Relaxed structures from a DFT study of an O vacancy near the interface of amorphous HfO2 on amorphous Al2O3

They can include metastable forms and reference structures, such as a clean host or a free molecule. Learned potentials proposed many of the starting structures, and made any amorphous part.

A periodic cell (Al52Hf40O157, charge +2), relaxed in r2SCAN:
249
Lattice="11 0 0 0 11 0 0 0 23.3476" pbc="T T T"
Al 3.313 7.154 0.042
O 0.748 4.496 0.147
Hf 0.056 6.532 0.254
Hf 1.193 9.473 0.32
Hf 4.683 2.242 0.43
O 9.662 3.072 0.505
O 3.762 5.438 0.545
O 2.432 0.133 0.579
O 7.103 7.241 0.634
Hf 8.162 1.832 0.795
Hf 4.485 9.981 1.042
O 10.039 8.206 1.144
Hf 8.055 8.926 1.057
O 1.762 7.604 1.212
O 4.404 7.817 1.378
O 8.588 10.97 1.475
O 7.478 4.961 1.588
O 0.959 1.894 1.679
Hf 5.374 5.771 1.819
O 6.313 9.809 1.791
O 4.409 1.083 2.028
O 5.06 3.707 1.951
O 10.182 5.6 2.02
Hf 0.039 3.72 2.114
O 0.858 9.894 2.332
O 7.069 1.75 2.632
Hf 2.312 0.677 2.762
O 3.441 9.873 2.827
O 1.673 4.355 2.945
Hf 2.886 7.929 3.131
Hf 10.639 8.398 3.123
O 8.442 9.023 3.153
Hf 8.464 5.256 3.321
O 3.914 6.229 3.339
Hf 7.392 10.871 3.337
O 9.54 3.459 3.54
O 6.592 6.427 3.502
Hf 5.278 2.556 3.64
O 1.129 7.227 3.687
O 3.43 1.827 4.118
O 9.429 6.977 4.16
O 7.083 3.958 4.347
O 8.946 0.526 4.499
O 1.246 0.797 4.468
Hf 2.622 4.979 4.496
O 4.534 4.169 4.563
Hf 7.475 7.922 4.714
O 6.305 9.704 4.655
Hf 8.377 2.487 5.048
O 10.756 9.157 4.989
O 6.439 1.54 5.184
O 3.189 8.162 5.25
Hf 10.73 0.095 5.505
O 1.808 3.461 5.549
Hf 5.81 5.506 5.509
O 7.82 6.02 5.694
O 1.402 6.02 5.909
O 5.761 7.522 5.86
Hf 4.692 9.285 5.98
O 4.144 0.217 6.053
Hf 2.591 1.599 6.076
Hf 10.534 7.213 6.057
O 10.263 2.047 6.178
O 10.124 5.13 6.162
O 8.546 8.642 6.209
O 3.917 5.524 6.597
O 1.418 0.013 6.88
O 4.275 2.761 6.852
O 8.145 3.192 6.904
Hf 0.696 4.214 7.059
Hf 5.623 1.231 7.2
Hf 2.687 7.04 7.211
O 0.934 8.212 7.281
O 9.918 10.612 7.439
O 6.35 5.04 7.463
Hf 8.463 5.134 7.481
O 7.711 0.828 7.591
Hf 7.954 9.837 7.626
O 5.887 10.072 7.629
O 1.603 2.475 7.849
O 9.592 6.999 7.848
O 3.698 8.717 7.836
Hf 9.435 1.824 8.074
Hf 4.724 4.179 8.253
O 10.107 3.85 8.42
O 1.529 5.62 8.395
Hf 0.678 9.928 8.383
O 3.901 0.804 8.656
O 5.907 2.552 8.796
O 3.965 6.091 9.233
O 10.994 0.821 9.387
O 8.503 9.289 9.418
Hf 4.295 9.925 9.405
O 8.403 5.545 9.538
Hf 2.165 1.645 9.625
O 3.266 3.543 9.581
O 2.136 10.431 9.777
Hf 9.488 7.34 9.877
O 8.87 2.225 9.993
O 0.267 8.501 9.978
O 5.828 8.506 10.048
Hf 2.243 5.123 10.191
O 5.841 0.021 10.415
O 0.895 3.69 10.492
Hf 9.563 4.096 10.525
Hf 5.496 2.063 10.743
Hf 4.717 7.04 10.845
O 5.519 4.135 10.851
O 3.45 8.656 10.932
O 10.579 5.998 10.989
Hf 7.276 9.686 11.08
O 3.648 1.58 11.222
Hf 10.153 0.945 11.305
O 8.452 7.925 11.504
O 1.245 1.44 11.638
Hf 1.464 9.062 11.561
O 8.234 0.345 11.768
O 3.107 6.073 11.829
O 8.248 4.442 12.04
O 10.189 2.803 12.109
Al 6.524 4.733 12.11
O 6.244 6.506 12.055
O 10.886 10.172 12.126
Al 0.906 3.207 12.227
O 6.402 2.137 12.607
Al 2.727 1.256 12.734
Al 10.762 6.272 12.755
O 1.085 7.502 12.829
Al 7.557 7.368 12.982
O 6.857 9.128 12.983
O 0.724 4.816 13.067
O 2.101 10.446 13.185
Al 8.066 1.396 13.312
O 2.272 2.943 13.36
O 9.104 6.332 13.543
O 4.211 0.646 13.611
Al 2.74 6.62 13.569
O 9.793 0.811 13.659
O 6.592 4.606 13.886
O 3.557 8.223 13.886
Al 0.27 10.742 13.902
Al 8.377 4.58 14.003
Al 5.574 1.6 14.121
O 8.598 2.843 14.29
Al 3.577 10.033 14.266
O 4.367 5.884 14.355
O 6.965 0.528 14.478
Al 1.527 4.125 14.681
O 6.765 7.318 14.717
Al 6.814 9.762 14.652
O 0.853 1.236 14.864
Al 10.188 2.165 14.911
Al 4.901 7.549 14.955
Al 5.349 4.633 15.109
O 1.966 5.877 15.051
O 10.797 9.665 15.206
O 10.812 3.861 15.298
O 5.154 9.509 15.254
O 5.17 2.823 15.352
O 8.198 9.215 15.607
O 8.419 5.23 15.796
O 3.035 10.816 15.764
Al 8.188 7.337 15.902
Al 2.17 1.362 16.043
O 2.376 3.215 15.989
O 9.964 7.111 16.202
O 9.628 1.233 16.31
Al 10.232 5.217 16.436
Al 9.298 10.433 16.366
Al 0.05 8.478 16.501
O 4.298 7.332 16.614
Al 2.279 6.284 16.801
O 5.821 4.909 16.852
Al 4.314 10.324 17.003
Al 5.483 2.411 17.127
O 1.62 7.945 17.147
O 5.283 0.737 17.304
O 7.225 2.867 17.322
Al 7.609 4.675 17.311
O 0.723 5.524 17.338
O 7.335 7.177 17.476
Al 8.486 1.672 17.552
O 10.336 9.712 17.629
O 7.992 10.992 17.6
O 2.479 1.56 17.745
Al 2.53 3.404 17.782
Al 5.584 7.62 17.785
O 9.585 4.395 17.932
O 3.185 5.191 17.89
O 5.505 9.341 17.997
O 2.944 10.08 18.204
O 4.402 3.175 18.404
Al 4.894 4.985 18.448
Al 2.102 8.666 18.698
Al 6.848 10.259 18.686
O 1.163 3.555 18.946
Al 0.149 5.054 19.019
O 9.098 2.068 19.125
O 7.594 5.129 19.053
O 5.301 6.592 19.164
Al 10.683 10.387 19.233
Al 2.674 0.516 19.255
Al 7.993 6.979 19.259
O 0.845 0.645 19.549
O 9.714 6.885 19.51
O 7.642 8.87 19.488
Al 8.803 3.852 19.581
O 0.661 8.995 19.682
O 1.105 6.253 19.978
O 3.045 7.921 19.957
O 6.687 0.437 20.088
Al 0.991 2.317 20.197
O 2.745 2.001 20.288
O 5.35 4.44 20.278
Al 3.974 3.214 20.394
O 9.438 10.795 20.386
Al 8.249 1.289 20.527
O 10.259 4.227 20.539
Al 10.993 7.559 20.462
O 3.759 10.645 20.551
Al 2.678 6.31 20.796
O 7.837 3.058 20.882
Al 5.713 6.1 20.984
O 7.258 6.984 20.999
O 2.979 4.531 21.139
Al 7.249 8.727 21.194
Al 3.974 8.889 21.151
Al 5.274 0.294 21.261
O 5.056 2.241 21.444
O 5.663 9.375 21.517
Al 6.373 3.496 21.655
O 4.317 6.969 21.732
O 0.475 2.409 21.912
Al 9.551 10.637 22.127
O 0.093 8.089 22.184
O 8.472 1.01 22.311
Al 10.374 3.866 22.333
O 6.377 5.104 22.431
O 8.397 9.306 22.425
O 1.94 6.344 22.458
O 9.448 5.546 22.727
O 3.123 8.963 22.804
Al 2.507 4.549 22.912
O 0.098 10.956 22.878
O 5.147 0.351 23.05
Al 1.338 1.526 23.281
O 6.608 2.715 23.311
O 2.816 2.778 23.251
Al 7.778 5.726 23.324

A periodic cell (Al52Hf40O157, charge +2), relaxed in HSE06:
249
Lattice="11 0 0 0 11 0 0 0 23.3476" pbc="T T T"
Al 3.313 7.154 0.035
O 0.744 4.497 0.145
Hf 0.049 6.529 0.25
Hf 1.187 9.474 0.312
Hf 4.677 2.238 0.421
O 9.66 3.064 0.501
O 3.764 5.437 0.535
O 2.421 0.135 0.571
O 7.119 7.244 0.616
Hf 8.154 1.829 0.782
Hf 8.053 8.927 1.04
Hf 4.481 9.982 1.037
O 10.04 8.206 1.138
O 1.763 7.608 1.197
O 4.397 7.812 1.377
O 8.58 10.972 1.468
O 7.456 4.966 1.583
O 0.959 1.894 1.677
Hf 5.354 5.759 1.829
O 6.312 9.808 1.777
O 4.396 1.075 2.017
O 5.047 3.696 1.951
O 10.169 5.59 2.009
Hf 0.033 3.719 2.108
O 0.851 9.898 2.317
O 7.057 1.742 2.619
Hf 2.31 0.676 2.754
O 3.43 9.867 2.812
O 1.658 4.349 2.955
Hf 2.874 7.924 3.11
Hf 10.625 8.42 3.12
O 8.434 9.021 3.137
Hf 8.457 5.256 3.307
O 3.893 6.221 3.33
Hf 7.399 10.868 3.325
O 9.535 3.465 3.536
O 6.59 6.422 3.505
Hf 5.282 2.552 3.642
O 1.115 7.259 3.668
O 3.432 1.831 4.115
O 9.422 6.98 4.15
O 7.093 3.959 4.346
O 8.949 0.532 4.486
O 1.256 0.789 4.469
Hf 2.631 4.951 4.494
O 4.55 4.174 4.561
O 6.315 9.704 4.649
Hf 7.477 7.92 4.707
Hf 8.381 2.486 5.049
O 10.742 9.163 4.987
O 6.447 1.548 5.186
O 3.199 8.161 5.25
Hf 10.735 0.099 5.507
Hf 5.824 5.505 5.516
O 1.808 3.457 5.565
O 7.829 6.026 5.701
O 5.769 7.524 5.85
O 1.408 6.02 5.88
Hf 4.709 9.29 5.979
O 4.152 0.217 6.057
Hf 2.595 1.597 6.075
Hf 10.506 7.227 6.061
O 10.253 2.032 6.174
O 10.14 5.149 6.192
O 8.547 8.64 6.203
O 3.931 5.529 6.605
O 1.412 0.017 6.88
O 4.281 2.754 6.854
O 8.166 3.192 6.908
Hf 0.717 4.229 7.078
Hf 2.682 7.07 7.14
Hf 5.625 1.23 7.212
O 0.922 8.212 7.274
O 9.919 10.611 7.439
O 6.362 5.026 7.458
Hf 8.474 5.135 7.489
O 7.715 0.827 7.605
Hf 7.963 9.838 7.625
O 5.897 10.068 7.619
O 3.707 8.712 7.828
O 1.608 2.475 7.854
O 9.576 7.014 7.858
Hf 9.442 1.83 8.077
Hf 4.733 4.178 8.252
O 10.122 3.852 8.425
O 1.581 5.627 8.384
Hf 0.676 9.933 8.389
O 3.914 0.794 8.663
O 5.906 2.552 8.806
O 4.027 6.049 9.284
O -0.001 0.81 9.391
O 8.489 9.283 9.42
Hf 4.3 9.913 9.409
O 8.418 5.541 9.541
Hf 2.18 1.638 9.628
O 3.282 3.526 9.581
O 2.142 10.427 9.774
Hf 9.484 7.346 9.887
O 8.901 2.229 10.001
O 0.261 8.517 9.982
O 5.823 8.509 10.065
Hf 2.286 5.121 10.185
O 5.84 0.014 10.419
O 0.911 3.72 10.507
Hf 9.58 4.105 10.537
Hf 5.495 2.057 10.754
O 5.529 4.108 10.891
Hf 4.726 7.042 10.875
O 3.442 8.648 10.926
O 10.566 6.011 11.006
Hf 7.277 9.687 11.089
O 3.648 1.571 11.23
Hf 10.161 0.955 11.315
O 8.451 7.932 11.511
O 1.252 1.45 11.632
Hf 1.466 9.066 11.568
O 8.242 0.346 11.768
O 3.108 6.074 11.838
O 10.204 2.813 12.112
O 8.259 4.441 12.052
Al 6.539 4.726 12.126
O 6.259 6.498 12.063
O 10.896 10.18 12.138
Al 0.915 3.218 12.231
O 6.406 2.12 12.619
Al 2.725 1.258 12.741
Al 10.765 6.274 12.766
O 1.086 7.503 12.833
Al 7.565 7.367 12.99
O 6.861 9.123 12.988
O 0.727 4.821 13.082
O 2.105 10.449 13.191
Al 8.063 1.39 13.316
O 2.265 2.939 13.369
O 4.207 0.652 13.623
O 9.107 6.334 13.553
Al 2.739 6.619 13.577
O 9.798 0.818 13.655
O 6.6 4.606 13.896
O 3.557 8.223 13.89
Al 0.269 10.745 13.909
Al 8.384 4.578 14.008
Al 5.578 1.592 14.13
O 8.598 2.84 14.289
Al 3.578 10.036 14.273
O 4.372 5.887 14.359
O 6.966 0.516 14.482
Al 1.518 4.122 14.689
O 6.768 7.327 14.722
Al 6.814 9.75 14.656
O 0.848 1.233 14.874
Al 10.185 2.164 14.91
Al 4.9 7.55 14.96
Al 5.353 4.634 15.111
O 1.97 5.872 15.057
O 10.79 9.668 15.21
O 10.804 3.861 15.302
O 5.151 9.51 15.252
O 5.173 2.825 15.352
O 8.197 9.213 15.616
O 8.419 5.23 15.803
O 3.037 10.82 15.769
Al 8.188 7.337 15.906
Al 2.168 1.363 16.044
O 2.367 3.211 15.993
O 9.96 7.113 16.208
O 9.616 1.232 16.305
Al 10.224 5.216 16.443
Al 9.295 10.435 16.366
Al 0.042 8.481 16.505
O 4.308 7.333 16.616
Al 2.262 6.279 16.805
O 5.817 4.904 16.854
Al 4.313 10.332 17.007
Al 5.481 2.418 17.126
O 1.612 7.943 17.15
O 5.28 0.746 17.306
O 7.221 2.871 17.324
Al 7.603 4.679 17.316
O 0.713 5.523 17.342
Al 8.477 1.673 17.547
O 7.335 7.169 17.479
O 10.338 9.721 17.628
O 7.989 10.994 17.6
O 2.472 1.559 17.745
Al 2.526 3.402 17.784
Al 5.588 7.622 17.785
O 9.582 4.396 17.938
O 3.176 5.19 17.884
O 5.506 9.344 17.99
O 2.942 10.08 18.205
O 4.394 3.181 18.398
Al 4.882 4.988 18.44
Al 2.097 8.668 18.698
Al 6.847 10.259 18.682
O 1.161 3.556 18.948
Al 0.143 5.051 19.024
O 9.089 2.067 19.118
O 7.593 5.128 19.055
O 5.293 6.59 19.157
Al 10.684 10.392 19.231
Al 2.67 0.517 19.252
Al 7.992 6.975 19.26
O 9.711 6.88 19.518
O 7.639 8.869 19.478
O 0.846 0.646 19.554
Al 8.8 3.848 19.577
O 0.653 8.993 19.676
O 1.101 6.251 19.979
O 3.032 7.925 19.961
O 6.683 0.432 20.086
Al 0.994 2.319 20.197
O 2.746 2.003 20.279
O 5.341 4.441 20.269
Al 3.969 3.219 20.39
O 9.436 10.8 20.377
Al 8.242 1.288 20.517
O 10.255 4.216 20.539
Al 10.992 7.556 20.459
O 3.754 10.646 20.548
Al 2.674 6.312 20.797
O 7.828 3.051 20.87
Al 5.71 6.099 20.972
O 7.248 6.991 20.985
O 2.976 4.535 21.137
Al 3.969 8.891 21.148
Al 7.242 8.731 21.18
Al 5.267 0.29 21.253
O 5.048 2.245 21.44
O 5.657 9.377 21.505
Al 6.369 3.495 21.643
O 4.312 6.969 21.723
O 0.48 2.41 21.912
Al 9.546 10.642 22.115
O 0.092 8.079 22.18
O 8.469 1.012 22.301
Al 10.373 3.862 22.333
O 6.385 5.104 22.41
O 8.391 9.314 22.41
O 1.938 6.341 22.458
O 9.445 5.537 22.727
O 3.127 8.964 22.803
Al 2.504 4.551 22.905
O 0.09 10.95 22.869
O 5.137 0.35 23.04
O 2.813 2.783 23.248
Al 1.336 1.532 23.281
O 6.599 2.714 23.302
Al 7.774 5.722 23.32

A periodic cell (Al52Hf40O157, charge +1, net moment 1 μB), relaxed in HSE06:
249
Lattice="11 0 0 0 11 0 0 0 23.3476" pbc="T T T"
Al 3.328 7.166 0.014
O 0.755 4.508 0.138
Hf 0.054 6.542 0.264
Hf 1.213 9.493 0.292
Hf 4.693 2.25 0.414
O 2.441 0.153 0.546
O 9.671 3.069 0.492
O 3.776 5.451 0.522
O 7.111 7.251 0.609
Hf 8.17 1.828 0.774
Hf 4.494 9.996 1.02
O 10.019 8.196 1.145
Hf 8.043 8.938 1.052
O 1.791 7.631 1.151
O 4.412 7.832 1.351
O 8.601 10.977 1.471
O 7.462 4.966 1.554
O 0.977 1.903 1.668
Hf 5.355 5.774 1.828
O 6.315 9.835 1.783
O 5.058 3.71 1.936
O 4.4 1.097 2.006
O 10.169 5.582 1.99
Hf 0.055 3.728 2.114
O 0.848 9.921 2.283
O 7.054 1.75 2.582
Hf 2.327 0.7 2.758
O 3.427 9.889 2.772
O 1.671 4.369 2.941
Hf 2.859 7.946 3.058
Hf 10.602 8.485 3.122
O 8.411 9.04 3.143
Hf 8.454 5.251 3.269
O 3.877 6.244 3.297
Hf 7.413 10.902 3.348
O 9.553 3.469 3.528
O 6.595 6.414 3.49
Hf 5.295 2.555 3.626
O 1.088 7.314 3.57
O 3.46 1.834 4.121
O 9.379 6.978 4.128
O 7.131 3.983 4.359
O 8.974 0.579 4.481
O 1.276 0.814 4.47
Hf 2.659 4.97 4.507
O 4.573 4.164 4.553
Hf 7.425 7.915 4.692
O 6.316 9.733 4.653
O 10.705 9.209 4.972
O 6.477 1.546 5.139
Hf 8.401 2.523 5.071
O 3.119 8.301 5.179
Hf 10.761 0.13 5.519
O 1.848 3.449 5.548
Hf 5.758 5.502 5.594
O 1.255 6.033 5.737
O 7.76 6.1 5.801
O 5.709 7.554 5.789
O 4.188 0.257 6.03
Hf 4.703 9.318 5.974
Hf 2.633 1.615 6.123
Hf 10.355 7.201 6.053
O 10.271 2.096 6.198
O 10.028 5.105 6.174
O 8.537 8.632 6.183
O 3.807 5.757 6.316
O 1.414 0.025 6.875
O 8.102 3.172 6.945
Hf 2.547 7.187 6.91
O 4.377 2.807 7
Hf 0.638 4.173 6.981
Hf 5.652 1.248 7.188
O 0.781 8.231 7.211
O 9.896 10.63 7.423
O 6.261 5.015 7.51
Hf 8.402 5.12 7.527
O 7.725 0.808 7.559
Hf 7.949 9.827 7.61
O 5.89 10.053 7.596
O 1.582 2.465 7.83
O 3.666 8.681 7.802
O 9.509 6.968 7.878
Hf 9.43 1.82 8.109
O 1.59 5.595 8.179
O 10.102 3.839 8.43
Hf 0.625 9.92 8.397
O 3.873 0.756 8.589
Hf 4.952 4.031 8.703
O 6.018 2.333 8.944
O 10.989 0.789 9.384
O 8.438 9.257 9.409
Hf 4.283 9.915 9.39
Hf 2.237 1.622 9.573
O 3.196 3.486 9.582
O 8.383 5.488 9.566
O 4.216 5.84 9.555
O 2.134 10.335 9.724
Hf 9.443 7.343 9.9
O 0.13 8.577 9.943
O 8.909 2.209 10.027
Hf 2.203 5.259 9.983
O 5.771 8.434 10.045
O 5.896 10.925 10.325
O 0.827 3.9 10.533
Hf 9.604 4.099 10.558
O 2.363 7.108 10.712
O 5.651 3.92 10.816
Hf 5.663 1.845 10.902
Hf 4.517 7.212 10.994
O 10.47 6.068 11.081
Hf 7.258 9.611 11.088
O 3.758 1.486 11.2
O 3.672 9.107 11.232
Hf 10.203 0.91 11.33
O 1.329 1.506 11.536
O 8.359 7.874 11.508
Hf 1.572 8.933 11.48
O 8.232 0.304 11.771
O 10.251 2.779 12.125
O 8.241 4.423 12.07
Al 6.514 4.732 12.08
O 6.132 6.473 12.064
O 10.982 10.156 12.108
Al 0.959 3.263 12.192
Al 2.768 1.238 12.696
O 6.471 2.073 12.738
Al 10.759 6.294 12.825
Al 7.482 7.317 12.993
O 1.075 7.513 13.009
O 6.822 9.092 13.006
O 0.739 4.833 13.122
O 2.128 10.478 13.209
Al 8.105 1.328 13.359
O 2.279 2.918 13.359
O 4.256 0.654 13.629
O 9.058 6.331 13.585
O 9.832 0.771 13.651
Al 2.659 6.677 13.75
O 6.562 4.587 13.872
Al 0.33 10.696 13.887
Al 8.354 4.543 13.991
O 3.529 8.236 14.02
Al 5.622 1.543 14.227
O 8.627 2.811 14.298
Al 3.585 10.056 14.274
O 7.018 0.462 14.548
O 4.339 5.881 14.469
Al 1.531 4.099 14.693
O 6.742 7.311 14.748
Al 6.829 9.695 14.682
O 0.861 1.216 14.89
Al 10.222 2.136 14.906
Al 4.89 7.543 15.031
Al 5.355 4.618 15.136
O 1.93 5.843 15.161
O 10.81 9.654 15.215
O 10.828 3.829 15.332
O 5.17 9.514 15.301
O 5.202 2.807 15.401
O 8.226 9.164 15.623
O 8.409 5.202 15.802
O 3.075 10.841 15.78
Al 8.209 7.283 15.887
Al 2.184 1.361 16.045
O 2.393 3.208 16.006
O 9.982 7.072 16.202
O 9.63 1.21 16.301
Al 10.23 5.178 16.448
Al 9.318 10.411 16.353
Al 0.047 8.454 16.497
O 4.33 7.344 16.69
O 5.828 4.882 16.884
Al 2.225 6.247 16.881
Al 4.348 10.314 17.005
Al 5.497 2.411 17.17
O 1.611 7.924 17.168
O 5.298 0.738 17.334
Al 7.62 4.666 17.337
O 7.238 2.853 17.367
O 0.685 5.503 17.401
O 7.368 7.144 17.486
Al 8.505 1.656 17.551
O 10.348 9.693 17.63
O 8.015 10.975 17.603
O 2.466 1.554 17.754
Al 2.521 3.388 17.803
Al 5.631 7.623 17.817
O 9.554 4.364 17.931
O 3.171 5.181 17.941
O 5.534 9.342 18.022
O 2.961 10.072 18.198
O 4.392 3.171 18.418
Al 4.891 4.987 18.458
Al 2.114 8.666 18.695
Al 6.881 10.248 18.692
O 1.148 3.543 18.967
O 9.129 2.04 19.125
Al 0.128 5.048 19.066
O 7.604 5.12 19.082
Al 2.687 0.507 19.247
O 5.326 6.586 19.179
Al 10.694 10.372 19.228
Al 8.019 6.956 19.271
O 9.739 6.852 19.524
O 7.665 8.848 19.485
O 0.86 0.622 19.56
Al 8.8 3.821 19.576
O 0.671 8.982 19.68
O 1.115 6.243 19.995
O 3.052 7.917 19.951
O 6.707 0.419 20.089
Al 1.002 2.294 20.199
O 2.752 1.99 20.284
O 5.348 4.435 20.27
Al 3.973 3.212 20.389
O 9.449 10.773 20.379
Al 8.265 1.269 20.516
O 10.238 4.219 20.548
Al 0.012 7.551 20.469
O 3.778 10.642 20.534
O 7.822 3.022 20.848
Al 2.694 6.307 20.791
Al 5.733 6.093 20.973
O 7.277 6.984 21.006
O 2.989 4.532 21.134
Al 3.992 8.888 21.132
Al 5.286 0.29 21.247
Al 7.261 8.724 21.188
O 5.058 2.238 21.427
O 5.677 9.373 21.5
Al 6.378 3.487 21.631
O 4.332 6.969 21.715
O 0.491 2.418 21.908
Al 9.561 10.628 22.119
O 0.094 8.092 22.183
O 8.491 1.006 22.296
Al 10.385 3.873 22.34
O 6.401 5.094 22.396
O 1.951 6.348 22.445
O 8.396 9.315 22.42
O 9.457 5.553 22.721
O 3.147 8.978 22.776
Al 2.514 4.564 22.902
O 0.105 10.96 22.855
O 5.161 0.36 23.03
O 2.829 2.797 23.241
Al 1.354 1.546 23.276
O 6.615 2.711 23.285
Al 7.78 5.739 23.299

A periodic cell (Al52Hf40O157, charge -1, net moment 1 μB), relaxed in HSE06:
249
Lattice="11 0 0 0 11 0 0 0 23.3476" pbc="T T T"
Al 3.325 7.168 0.01
O 0.769 4.523 0.145
Hf 0.061 6.56 0.25
Hf 1.204 9.515 0.338
Hf 4.703 2.29 0.428
O 2.419 0.184 0.511
O 9.682 3.075 0.504
O 3.773 5.456 0.512
O 7.16 7.266 0.606
Hf 8.176 1.84 0.793
Hf 4.531 9.993 0.963
O 1.762 7.621 1.149
Hf 8.086 8.95 1.077
O 10.069 8.228 1.154
O 4.441 7.82 1.321
O 8.607 10.985 1.455
O 7.476 4.979 1.591
O 1.004 1.947 1.673
Hf 5.36 5.797 1.849
O 6.332 9.827 1.784
O 5.064 3.737 1.944
O 4.405 1.131 1.988
O 10.186 5.629 2.003
Hf 0.075 3.773 2.149
O 0.863 9.894 2.331
O 7.056 1.746 2.584
O 3.414 9.92 2.61
Hf 2.347 0.717 2.749
O 1.637 4.409 3.049
Hf 2.916 7.978 3.059
Hf 10.663 8.37 3.158
O 8.454 9.038 3.157
Hf 8.443 5.264 3.342
O 3.906 6.248 3.298
Hf 7.396 10.89 3.373
O 9.55 3.483 3.534
O 6.6 6.452 3.486
Hf 5.302 2.599 3.654
O 1.181 7.22 3.676
O 3.491 1.804 4.128
O 9.441 6.968 4.17
O 7.094 3.947 4.324
O 1.271 0.841 4.442
O 8.983 0.551 4.467
O 4.532 4.199 4.586
Hf 2.633 5.112 4.607
Hf 7.484 7.925 4.73
O 6.361 9.727 4.696
O 3.266 8.517 4.925
O 10.784 9.15 4.998
O 6.474 1.526 5.118
Hf 8.398 2.491 5.053
Hf 10.782 0.105 5.504
O 1.911 3.492 5.577
Hf 5.758 5.528 5.592
O 7.786 6.013 5.695
O 5.793 7.561 5.862
O 1.371 6.041 6.024
Hf 4.668 9.264 6.028
O 4.187 0.242 6.081
Hf 2.641 1.608 6.107
O 10.096 5.102 6.147
Hf 10.576 7.184 6.108
O 10.28 2.061 6.175
O 8.575 8.609 6.217
O 3.842 5.842 6.387
O 1.413 0.009 6.831
O 8.122 3.175 6.893
O 4.352 2.801 6.982
Hf 0.659 4.126 7.037
Hf 5.646 1.221 7.217
O 0.962 8.17 7.344
O 9.911 10.606 7.415
O 7.737 0.816 7.501
O 6.297 5.003 7.476
Hf 8.447 5.109 7.475
Hf 2.648 6.889 7.631
Hf 7.941 9.828 7.593
O 5.906 10.093 7.659
O 1.601 2.411 7.833
O 3.712 8.671 7.835
O 9.587 6.944 7.854
Hf 9.435 1.79 8.093
O 10.075 3.797 8.412
O 1.484 5.367 8.4
Hf 0.656 9.902 8.384
Hf 4.883 4.061 8.6
O 3.897 0.781 8.659
O 6.008 2.375 8.905
O 4.038 5.932 9.153
O 10.979 0.796 9.371
O 8.376 9.226 9.386
Hf 4.291 9.901 9.444
O 8.38 5.472 9.511
Hf 2.22 1.623 9.614
O 3.21 3.473 9.649
O 2.124 10.349 9.712
Hf 9.415 7.327 9.881
O 0.008 8.651 9.932
O 8.857 2.181 9.981
O 5.73 8.466 10.079
O 2.262 7.263 10.169
Hf 2.235 5.196 10.278
O 5.875 10.973 10.376
Hf 9.576 4.057 10.526
O 0.779 3.795 10.568
O 5.616 4 10.748
Hf 5.579 1.905 10.847
O 10.453 6.031 11.037
Hf 4.359 7.122 10.985
Hf 7.192 9.57 11.067
O 3.704 1.485 11.248
Hf 10.175 0.832 11.295
O 3.612 9.06 11.255
Hf 1.525 8.864 11.429
O 8.33 7.846 11.498
O 1.275 1.45 11.579
O 8.236 0.26 11.77
O 8.213 4.426 12.034
Al 6.481 4.76 12.043
O 10.144 2.688 12.104
O 6.081 6.482 12.054
O 10.971 10.131 12.117
Al 0.846 3.18 12.226
Al 2.721 1.214 12.729
O 6.446 2.071 12.676
Al 10.694 6.272 12.787
O 0.974 7.502 12.876
Al 7.426 7.311 12.978
O 6.806 9.085 13.013
O 0.566 4.759 13.122
Al 8.107 1.321 13.312
O 2.104 10.479 13.253
O 2.212 2.912 13.36
Al 2.796 6.604 13.539
O 9.006 6.322 13.579
O 4.23 0.655 13.653
O 9.807 0.735 13.693
O 6.555 4.565 13.845
Al 0.317 10.677 13.879
Al 8.34 4.534 13.953
O 3.482 8.235 14.111
Al 5.617 1.55 14.179
O 8.615 2.805 14.286
Al 3.554 10.041 14.292
O 7.004 0.472 14.517
O 4.383 5.873 14.522
Al 1.501 4.114 14.664
Al 6.819 9.704 14.673
O 6.723 7.314 14.762
O 0.844 1.205 14.903
Al 10.203 2.118 14.911
O 1.955 5.849 15.042
Al 5.384 4.605 15.136
Al 4.861 7.543 15.051
O 10.799 9.648 15.225
O 5.174 9.527 15.336
O 5.226 2.788 15.406
O 10.821 3.801 15.365
O 8.214 9.175 15.625
O 8.407 5.19 15.804
O 3.084 10.862 15.8
Al 8.194 7.291 15.874
Al 2.178 1.374 16.035
O 2.391 3.215 15.98
O 9.965 7.072 16.204
O 9.635 1.212 16.323
Al 9.322 10.411 16.344
Al 10.236 5.179 16.43
Al 0.042 8.447 16.494
O 4.298 7.346 16.718
Al 2.275 6.265 16.773
O 5.845 4.878 16.888
Al 4.353 10.323 17.007
O 1.611 7.924 17.147
Al 5.51 2.402 17.175
Al 7.625 4.67 17.338
O 0.724 5.508 17.34
O 5.318 0.73 17.412
O 7.25 2.856 17.382
O 7.356 7.163 17.485
Al 8.512 1.655 17.565
O 10.343 9.692 17.634
O 8.014 10.981 17.608
O 2.478 1.573 17.746
Al 2.526 3.41 17.768
Al 5.618 7.63 17.821
O 9.596 4.392 17.949
O 3.182 5.185 17.884
O 5.514 9.341 18.043
O 2.954 10.08 18.198
O 4.4 3.181 18.417
Al 4.887 4.994 18.442
Al 2.117 8.661 18.674
Al 6.851 10.281 18.684
O 1.171 3.555 18.953
Al 0.16 5.055 19.018
O 9.143 2.058 19.131
O 7.626 5.137 19.076
Al 2.688 0.521 19.237
O 5.317 6.584 19.176
Al 10.698 10.381 19.227
Al 8.015 6.988 19.261
O 0.86 0.642 19.549
O 9.732 6.897 19.512
O 7.646 8.884 19.489
Al 8.827 3.848 19.582
O 0.685 8.995 19.673
O 3.059 7.933 19.943
O 1.122 6.262 19.959
O 6.713 0.44 20.097
Al 1.008 2.314 20.194
O 2.757 1.999 20.285
O 5.361 4.446 20.27
Al 3.981 3.223 20.376
O 9.459 10.79 20.385
Al 8.275 1.287 20.523
O 10.272 4.232 20.547
Al 0.014 7.564 20.455
O 3.789 10.657 20.529
O 7.84 3.047 20.849
Al 2.698 6.323 20.773
Al 5.738 6.103 20.973
O 7.267 7.006 20.983
O 2.991 4.546 21.112
Al 3.988 8.904 21.132
Al 5.288 0.321 21.245
Al 7.255 8.742 21.194
O 5.072 2.258 21.414
O 5.669 9.389 21.53
Al 6.392 3.504 21.632
O 4.334 6.978 21.706
O 0.496 2.426 21.908
Al 9.549 10.64 22.128
O 0.076 8.085 22.166
O 8.491 1.026 22.297
Al 10.39 3.882 22.352
O 6.421 5.114 22.398
O 1.954 6.359 22.422
O 8.394 9.325 22.424
O 9.457 5.543 22.725
O 3.14 8.981 22.776
Al 2.519 4.58 22.887
O 0.083 10.955 22.876
O 5.18 0.403 23.021
O 2.841 2.82 23.224
Al 1.364 1.578 23.281
O 6.629 2.734 23.285
Al 7.795 5.73 23.34
